Simulation summary

| compound | symmetry | theory | largest lasting magnetic moment of any d shell in the paramagnetic regime [Bohr magnetons] | largest instantaneous d-shell moment m_inst [Bohr magnetons] | effective mass enhancement |
|---|---|---|---|---|---|
| cubic ScCo4Au | F-43m | PBEsol+DMFT | 0.816 | 1.587 | 2.435 |